With r²SCAN, we obtain for ε-dithulium trisulfide a m_pol (holes) of 1.5 m_e.
Calculations on the Si_V defect in V₂SnSrO₈ [C2/c, #15] with r2SCAN with HSE06 band edges yield a (+/0) thermodynamic transition level above the valence band edge of 0.46 eV.
With r2SCAN + spin-orbit coupling, we obtain for Pt₂FeCr [I-4m2, #119] a m_orb(Fe) for M ∥ c of 0.077 Bohr magnetons.
With r²SCAN, we obtain for NiSr₂Si₂ [C2/m, #12] a single-crystal elastic constant C44 of 24.7 GPa.